Computed values

Mg3MoO6 (space group R3) | r²SCAN | spontaneous polarization 82.0 μC/cm2 | upper-bound estimate of the polarization reversal barrier Eb 68.7 meV atom⁻¹ | upper limit on the depth of the polar energy well 46.9 meV atom⁻¹ | upper bound on the ideal switching field 53.7 MV/cm | energy of the nonpolar reference structure relative to the polar phase 46.9 meV atom⁻¹
Ag₂GeTe₂S (space group Cmc2₁) | r2SCAN+rVV10 | computed bandgap 0.24 eV
GeOF₂ (space group Pnna) | r2SCAN+rVV10 | vibrational Helmholtz energy A_vib at 50 K 66 meV atom⁻¹ | vibrational Helmholtz energy A_vib at 100 K 63 meV atom⁻¹ | vibrational Helmholtz energy A_vib at 200 K 50 meV atom⁻¹ | vibrational Helmholtz energy A_vib at 298 K 28 meV atom⁻¹ | vibrational Helmholtz energy A_vib at 600 K -73 meV atom⁻¹ | vibrational Helmholtz energy A_vib at 1000 K -262 meV atom⁻¹
alpha-CsCl (space group Pm-3m) | r2SCAN and r2SCAN+rVV10 | frequency of the highest polar LO mode 166 cm⁻¹ [experimental value: zone-centre LO phonon 165 cm⁻¹ (CsCl type, infrared reflectivity oscillator fit)]